First-principles data

| Formula | Case | Theory | Remark | IR band intensity per simulation cell (electric field along the surface normal) [km/mol] |
|---|---|---|---|---|
| α-cristobalite SiO2(101) with 4.9 single silanols per nm² | band of the bend of OH bonded to B (mixed with the B-O stretch of OH bonded to B; the lower in wavenumber of 2 such; one mode per cell) at the reacting site before the step B-O-H* + HfCl4 → B-O-HfCl3* + HCl (earlier: BCl3 binds at O-H and loses Cl as HCl, then H2O replaces the grafted group's Cl with OH, releasing HCl (twice)), 1.6 nm² cell | r2SCAN+rVV10 | not checked against measurements | 14 |